DFT results

| Crystal | Case | Method | Remark | Shortest bond length Pt-Pt [Å] | Longest bond length Pt-Pt [Å] | Bond length Pt-O (to the adsorbate) [Å] |
|---|---|---|---|---|---|---|
| bare Pt(111) | surface Pt atom (bonded to 9 Pt, and to O of the adsorbate; 0.1 Å above the adsorbate-free surface's top heavy atom; one of 3 alike) beside the adsorbed product of the step OH* → O* + H* (earlier: OH is adsorbed alone), coverage 0.94 per nm² | r²SCAN+rVV10 | the program warned about the relaxation's electronic state; the product may have lower forms | 2.71 | 2.97 | 2.03 |